* AlSc₂N₃ [I4/mmm], 3 GPa: GAM (remark: without LO-TO splitting) highest Γ-point phonon frequency 695 cm⁻¹
* GaAuTe₂ [I4̄2d]: DFT (PBEsol) (remark: without LO-TO splitting) highest Γ-point phonon frequency 198 cm⁻¹
* SnLiCo₂ [Fm3̄m]: hybrid DFT (HSE06) (remark: doubtful: a missing or small moment may come from starting with too little spin, or none; without LO-TO splitting) highest Γ-point phonon frequency 441 cm⁻¹
* Lu₃MgO [Pm3̄m], biaxially strained by +2% in the (111) plane: DFT (r2SCAN) (remark: without LO-TO splitting) highest Γ-point phonon frequency 341 cm⁻¹
* InAgPtPd [I4/mmm]: DFT (r2SCAN) (remark: without LO-TO splitting) highest Γ-point phonon frequency 192 cm⁻¹
* PbRuF6 [R-3], on the lattice of PbMnF6: SevenNet-0 (machine-learned potential) (remark: without LO-TO splitting) highest Γ-point phonon frequency 533 cm⁻¹
* In₂Mg₆Sr [P4/mmm]: hybrid DFT (HSE06) (remark: without LO-TO splitting) highest Γ-point phonon frequency 239 cm⁻¹
* GaB₂N₂P [I4̄m2], biaxially strained by +1.2% in the (001) plane: DFT (PBEsol) (remark: without LO-TO splitting) highest Γ-point phonon frequency 910 cm⁻¹
* GaSb4P2As3 [Imm2]: DFT (PBEsol) (remark: without LO-TO splitting) highest Γ-point phonon frequency 334 cm⁻¹
* PtTa [Cmcm], biaxially strained by -1.5% in the (010) plane: DFT (PBEsol) (remark: without LO-TO splitting) highest Γ-point phonon frequency 207 cm⁻¹
* PbTe₂ [I4/mcm], applied [110]–[001] shear of +4.5%: DFT (LDA) (remark: without LO-TO splitting) highest Γ-point phonon frequency 165 cm⁻¹
* WTaS₂Te₂ [P3m1]: rev-vdW-DF2 (remark: without LO-TO splitting) highest Γ-point phonon frequency 369 cm⁻¹